Simulation summary

L21 AgAuZn2, r2SCAN structure | HSE | ρ₀λ figure of merit in the constant-mean-free-path approximation 8.51 ×10⁻¹⁶ Ω m²
YPt2 in Fd-3m, r2SCAN structure | r²SCAN | ρ₀λ figure of merit in the constant-mean-free-path approximation 17.8 ×10⁻¹⁶ Ω m²
gamma''-NbNi3, r2SCAN structure | GGA-PBEsol | ρλ along the a axis at constant λ 11.7 ×10⁻¹⁶ Ω m² | ρ₀λ product along c (constant mean free path approximation) 18.6 ×10⁻¹⁶ Ω m² | resistivity × mean free path (constant MFP, based on direction-averaged conductivity) 13.4 ×10⁻¹⁶ Ω m²
face-centered cubic elemental rhodium | GGA-PBEsol (remark: not checked against measurements) | ρ₀λ figure of merit in the constant-mean-free-path approximation 3.22 ×10⁻¹⁶ Ω m²
CuP2Y in P4/nmm, r2SCAN structure | LAK | ρλ along the a axis at constant λ 13.3 ×10⁻¹⁶ Ω m² | ρ₀λ product along c (constant mean free path approximation) 347 ×10⁻¹⁶ Ω m² | resistivity × mean free path (constant MFP, based on direction-averaged conductivity) 19.6 ×10⁻¹⁶ Ω m²
BiPb3Pt in P42/mnm, r2SCAN structure | GGA-PBEsol (remark: without dispersion, so weakly bound layers or chains may lie too far apart) | ρλ along the a axis at constant λ 28.6 ×10⁻¹⁶ Ω m² | ρ₀λ product along c (constant mean free path approximation) 14.7 ×10⁻¹⁶ Ω m² | resistivity × mean free path (constant MFP, based on direction-averaged conductivity) 21.8 ×10⁻¹⁶ Ω m²
LuGa3 in Pm-3m | GGA-PBEsol (remark: not checked against measurements) | ρ₀λ figure of merit in the constant-mean-free-path approximation 9.08 ×10⁻¹⁶ Ω m²
LaRh3Si2 in P6/mmm, r2SCAN structure | GGA-PBEsol | ρλ along the a axis at constant λ 41.0 ×10⁻¹⁶ Ω m² | ρ₀λ product along c (constant mean free path approximation) 8.08 ×10⁻¹⁶ Ω m² | resistivity × mean free path (constant MFP, based on direction-averaged conductivity) 17.4 ×10⁻¹⁶ Ω m²